Computed values

clean ruthenium (0001) surface, reaction Ru(EtCp)2 → C14H17Ru* + H* (by C-H scission; Ru(EtCp)2 = bis(ethylcyclopentadienyl)ruthenium) at a full inhibitor layer of diethyl disulfide (bound by Et2S2 → 2 C2H5S*; 2.5 per nm²), less one molecule per cell,, 1.57 nm² surface unit cell, gas-phase pressure of 10 Pa; transition-state theory on r²SCAN+rVV10 (remark: not checked against measurements; with estimated vibrations); Arrhenius activation energy of the reaction from the adsorbed state at 250 °C 0.21 eV; base-10 logarithm of the Arrhenius A factor for reaction from the adsorbed precursor state in s⁻¹ at 250 °C 12.8; log10(k/s⁻¹) from the adsorbed state at 250 °C 10.8; log10(k_rev/s⁻¹) at 250 °C 4.7; log10 of the reactive sticking probability at 250 °C 0.0
clean molybdenum (110) surface, reaction MoOCl4 → MoCl4* + O* at a full inhibitor layer of aniline (bound by aniline → C6H6N* + ½ H2; 2.6 per nm²), 1.54 nm² periodic slab model; rev-vdW-DF2//r²SCAN+rVV10 (remark: not checked against measurements); E(adsorbed products) − E(separated reactants) -1.81 eV
polar orthorhombic Pca2₁ Hf0.5Zr0.5O2 with Al on an Hf site paired with a vacant O site at the 180° domain wall on (010), wall migration path with O inside its original cation tetrahedron, cation layers stacked alternately along c, same tetragonal pattern and aligned polar layers across the wall, defect (q = +1) on nonpolar parent sites (0, 0, 0) and (-0.25, -0.25, 0.25), O site of coordination number 3, one defect for every 53 Å² of wall; HSE06 on r²SCAN+rVV10 geometries (remark: not checked against measurements; the wall slides freely from some places; only estimated from the clean wall's barrier; uncorrected for its images' field, which can attract the wall); overall migration barrier of the domain wall past the defect in the easier direction 1.255 eV; Ea for domain-wall motion past the defect (overall, hard direction) 1.348 eV
dissociation of adsorbed WO2F2 into WOF2* and O* on Si-terminated t-WSi2(112) (tetragonal); harmonic transition-state theory on RPBE//rev-vdW-DF2; log10 of the forward rate coefficient in s⁻¹ at 200 °C -2.0; log10 of the forward rate coefficient in s⁻¹ at 300 °C 0.6; log10 of the forward rate coefficient in s⁻¹ at 400 °C 2.4; log10 of the reactive sticking coefficient at 300 °C -2.3
reaction Al(EtCp)I2* → Al(EtCp)I* + I* on Al/Co-terminated CoAl(110); harmonic transition-state theory on optB88-vdW//rev-vdW-DF2 (remark: the same calculation in rev-vdW-DF2 missed its lab check on barriers; the barrier may be far too high, as the path may not begin at the reactant's lowest pose); log10 kb (s⁻¹ per site, unit coverages) at 300 °C 5.7; log10 of the reactive sticking coefficient at 300 °C 0.0
gas-phase reaction WBr4 → WBr3 + Br; ωB97M-V//PBE0-D3(BJ) (remark: not checked against measurements); enthalpy of reaction at 298 K 295.6 kJ/mol
Si–Sb pair (neutral atoms, isolated), lowest-lying state found, measured from the free-atom dissociation limit; scalar-relativistic MP2 (remark: not checked against measurements); E_int at R = 0.25 Å 7654.7 eV; E_int at R = 0.3 Å 5105.9 eV; E_int at R = 0.35 Å 3544.8 eV; E_int at R = 0.45 Å 1803.7 eV; E_int at R = 0.5 Å 1335.9 eV; E_int at R = 0.6 Å 788.7 eV
pyridine adsorbed on bare TiN(100), 0.86 intact molecules per nm²; vdW-DF2; minimum N-Ti distance between adsorbate N and surface Ti 2.11 Å
hydrogen-passivated (2×1) reconstruction of the silicon (001) surface, outside the reaction site, reaction SiH2Cl2(g) → SiH2Cl* + Cl* (dissociative adsorption; SiH2Cl goes to the Si atom and Cl to the Sb atom) at the two atoms of one dimer (bare Si and bare Sb), 2.36 nm² simulation cell; r²SCAN+rVV10 (remark: other bonds change too; the surface rearranged as it relaxed); d(Si–Si) at the TS (bond formed) 2.37 Å; R(Cl-Sb) in the transition-state geometry, new bond 3.27 Å; d(Si–Cl) at the TS (bond cleaved) 2.50 Å; lower bound on ν‡ (imaginary mode, absolute value) 236 1/cm
TiO2 crystallized in the anatase phase, film orientation: (112), biaxial strain: +1%, space group: C2/c, axes: ideal anatase cell with a ≤ b, single domain, fixed strain, 0 K; r²SCAN+rVV10 with PBEsol's Born charges and ε∞ (remark: this method missed its lab check); ⟨εs⟩ 50.1; static out-of-plane permittivity 49.0; εa(0) 60.9; static permittivity εb 60.9; c-axis static dielectric constant 28.5
clean copper (111) surface, butylphosphonic acid adsorbed, 1.48 nm² periodic slab model; transition-state theory on rev-vdW-DF2//r²SCAN+rVV10 (remark: this method missed its lab check on desorption); molecular desorption activation energy from the local Arrhenius slope at 250 °C 0.97 eV; log10 of the rate constant for non-dissociative desorption in s⁻¹ at 150 °C 7.0; log10 of the rate constant for non-dissociative desorption in s⁻¹ at 250 °C 9.2; log10 of the rate constant for non-dissociative desorption in s⁻¹ at 350 °C 10.7; log10 of the rate constant for non-dissociative desorption in s⁻¹ at 450 °C 11.7
polar Pca2₁ ZrO2 containing La on 6.25% of cation sites together with compensating O-site vacancies on 1.56% of O sites, (001) film, in-plane biaxial strain -1%, a single quasi-random Zr30La2O63 configuration; r²SCAN+rVV10; mean La charge state from Bader partitioning, positive for electron loss 2.14 e; mean Zr charge state from Bader partitioning, positive for electron loss 2.68 e; mean O charge state from Bader partitioning, positive for electron loss -1.34 e
amorphous oxide of In and Ga in the atomic ratio 3:1, Ga atom (bonded to 4 O at 1.80 to 1.92 Å) (the lower in coupling of 2 such), undefected host, quenched structure no. 3; LAK on r²SCAN geometries (remark: such values missed their lab check; a learned potential made the glass); ⁷¹Ga QCC (C_Q) -24.8 MHz
Mg-Zr co-doped wurtzite AlN with 8.33% Mg and 8.33% Zr on the cation sites, 0 GPa, Al40Mg4Zr4N48 quasirandom supercell, single configuration; DFT (r2SCAN); longitudinal acoustic velocity along c (open circuit) 9.85 km s⁻¹
the reaction MoF2* → MoF* + F* on Si-terminated Mo3Si(110); optB88-vdW//rev-vdW-DF2 (remark: the same calculation in rev-vdW-DF2 missed its lab check); energy barrier for the surface reaction from the adsorbed initial state 0.08 eV
a-Si3N4 with 4.3 NH2/nm² and 4.3 NH/nm², N atom (in C6H18HfN3; bonded to 2 C and Hf; N-C 1.45 Å, N-Hf 2.07 Å) of the adsorbed product of the step N-H* + Hf(NMe2)4 → N-Hf(NMe2)3* + HNMe2, at a coverage of 0.86/nm²; r²SCAN ΔSCF on r²SCAN+rVV10 geometries (remark: not checked against measurements; one small patch, and a learned potential made the glass; the surface is metastable, as it has a lower form; the product may have lower forms); N 1s XPS peak shift in binding energy, with N bonded to 2 C and one Hf in vapor-phase Hf(NMe2)4 set to zero -1.10 eV; initial-state N 1s CLS vs N bonded to 2 C and Hf in Hf(NMe2)4(g) -0.23 eV; N 1s final-state shift referenced to N bonded to 2 C and Hf in gaseous TDMAHf -0.87 eV
Cl-covered Si(100)-p(2×1) with all dimers doubly occupied (one Cl per dimer Si), Si atom (in SiH3; bonded to 3 H, and to Cl of the surface) of reacted Si2H6 (split into ClH3Si (with Cl from the slab, with no bond to the surface) and SiH3 (on Si)), at a coverage of 0.85/nm²; HSE06 ΔSCF on r²SCAN+rVV10 geometries (remark: not checked against measurements; other products may be lower); chemical shift ΔEb of the silicon 2p3/2 binding energy relative to silicon bonded to 3 hydrogen atoms and to silicon in Si2H6 vapour 0.23 eV
bilayer SnS2 (antiparallel, AbC AcB stacking), -2% in-plane biaxial strain, sites labeled bottom to top, uppercase for anions and lowercase for cations; DFT (LDA) (remark: not checked against measurements); calculated energy gap 1.23 eV
gas-phase reaction Si(NMe2)3(acac) → Si(NMe2)3 + acac, acac: acetylacetonato; r²SCAN-D4//PBE0-D3(BJ) (remark: not checked against measurements); BDE at 298 K 395.2 kJ/mol
the Σ41 (540)[001] symmetric tilt grain boundary in bcc W; DFT (r2SCAN) (remark: not checked against measurements); work of separation W_sep to relaxed, clean crystal surfaces 5.55 J m-2; bulk W_sep on the GB planes 7.50 J m-2
amorphous In-Ga-Zn-O (In:Ga:Zn = 5:1:3), Zn atom (bonded to 4 O at 1.91 to 2.04 Å), undefected host, quenched structure no. 4; DFT (r2SCAN) (remark: such values missed their lab check; a learned potential made the glass); C_Q(⁶⁷Zn) -20.2 MHz; electric-field-gradient (EFG) asymmetry η 0.14
TS2 of the aqueous Si(OH)3-N(CH3)2 + HF + H3O⁺ reaction (Si–N cleavage, cluster model of SiCN), 3 further explicit waters, etchant at 1 mol/L, its parts already together, associative path; at this point: Si-N breaks and H transfer; B3LYP-D4/C-PCM; interatomic distance r(Si-N) for the bond to the departing group 2.877 Å; magnitude of the unstable-mode frequency 112 1/cm
adsorbed ruthenium cluster of 2 atoms on clean α-MoO3(010), unreacted with the surface; DFT-PBEsol (remark: the same calculation in r2SCAN+rVV10 missed its lab check; may include a change of the surface itself; an atom lies within the surface); energy of the heaped or upright form less the flat-lying form 0.27 eV
amorphous Ga-Zn oxide (Ga:Zn = 1:1), O atom (bonded to 2 Ga and 1 Zn; 1.93 Å from the defect) at interstitial H (charge -1; as a hydroxyl; nearest metals Zn at 2.5 Å, Ga at 2.6 Å, Zn at 2.6 Å, Zn at 2.6 Å and Zn at 2.6 Å); LAK on r²SCAN geometries (remark: such values missed their lab check; a learned potential made the glass; it may ionize in a larger cell; metals trap two of the electrons, and in HSE06 such forms are almost never as stable as charge +1; includes a lasting rearrangement of the glass); ¹⁷O C_Q 4.86 MHz
amorphous SiO2 surface with an OH density of 4.1 nm⁻², reaction O-H* + Ru(EtCp)(NC4H4) → O-Ru(EtCp)* + pyrrole (Ru(EtCp)(NC4H4) = (ethylcyclopentadienyl)(pyrrolyl)ruthenium) at a full inhibitor layer of acetic acid (bound by AcOH + OH* → C2H3O2* + H2O; 3.4 per nm²), 1.45 nm² periodic slab model; HSE06-D3(BJ)//r²SCAN+rVV10 (remark: not checked against measurements; one patch of a glass that a learned potential made; the slab has a lower form); E(adsorbed products) − E(separated reactants) 0.74 eV
wurtzite gallium nitride (P63mc), Mn incorporated on the Ga sublattice, defect charge -1, spin moment 5 μB, concentration 1·10²⁰ cm⁻³, neglecting scattering by free electrons and holes; HSE06 (partly with r²SCAN force constants) + T-matrix and Boltzmann transport (remark: the same calculation in r2SCAN missed its lab check on dopants that give free carriers; leaves out scattering by the defect's spin or reorientation); mean phonon-defect scattering rate at 1 THz (mass perturbation only) 0.0019 ns⁻¹; mean phonon-defect scattering rate at 1.5 THz (mass perturbation only) 0.010 ns⁻¹; mean phonon-defect scattering rate at 2 THz (mass perturbation only) 0.033 ns⁻¹; mean phonon-defect scattering rate at 3 THz (mass perturbation only) 0.19 ns⁻¹; mean phonon-defect scattering rate at 4 THz (mass perturbation only) 0.87 ns⁻¹; mean phonon-defect scattering rate at 6 THz (mass perturbation only) 6.8 ns⁻¹
polar Pca2₁ phase of HfO2 with 3.12 cat.% Ca and 6.25 cat.% Nb, 0 GPa, Hf29Nb2CaO64 quasirandom supercell, single configuration; r²SCAN+rVV10; average Born effective charge of Nb 6.17 e; average Born effective charge of Hf 5.23 e; average Born effective charge of Ca 2.57 e; average Born effective charge of O -2.60 e
NbI5 + SiH2 → Nb(SiH2I)I4 (insertion, gas phase); PBE0-D3(BJ)//ωB97X-D3(BJ) (remark: the same calculation in ωB97M-V missed its lab check on transition metals' reaction enthalpies; the bond is only partly broken in the product); ΔH_rxn at 298 K -260.4 kJ/mol
wurtzite GaN with Gd on 33.3% of the cation sites, (0001) film at -3% biaxial strain, one quasi-random Ga32Gd16N48 cell; r²SCAN+rVV10; crystal density 7.196 g/cm³; effective polar-mode frequency perpendicular to the c-axis 468 1/cm; effective polar optical phonon frequency parallel to the c axis 441 1/cm
CNH2 surface species on a Mo5Si3(110) slab with silicon termination; rev-vdW-DF2; nearest surface Mo distance from adsorbate C 2.05 Å; internal C-N bond length of the adsorbate 1.32 Å; internal N-H bond length of the adsorbate 1.02 Å
tetragonal (P42/nmc) Hf0.75Zr0.25O2 with Sr on 6.25% of the cation sites and compensating vacancies on 3.12% of the O sites, stress-free, one quasi-random Hf23Zr7Sr2O62 cell; DFT-PBEsol (remark: the same calculation in r2SCAN+rVV10 missed its lab check; the tetragonal cell is distorted, and is tetragonal only on average; linear only in small fields); mean static dielectric constant at fixed strain 31.5; smallest principal value of εr^S (static) 27.3; intermediate principal static dielectric constant at constant strain 29.2; maximum principal value of the clamped static dielectric tensor (constant strain) 37.8
H_O (one H on an O site) in amorphous In-Ga-Zn oxide with In:Ga:Zn = 2:1:2, site-averaged; HISS + transition-state theory with r²SCAN prefactors (remark: a learned potential made the glass; not checked against measurements; in r2SCAN it would probably ionise first at some sites); log₁₀ Γ (Γ in s⁻¹), minimum-barrier hop from metal-bonded H to hydroxyl, charge +1, T = 100 °C -5.6; log₁₀ Γ (Γ in s⁻¹), minimum-barrier hop from metal-bonded H to hydroxyl, charge +1, T = 250 °C -0.3; log₁₀ Γ (Γ in s⁻¹), minimum-barrier hop from metal-bonded H to hydroxyl, charge +1, T = 400 °C 2.7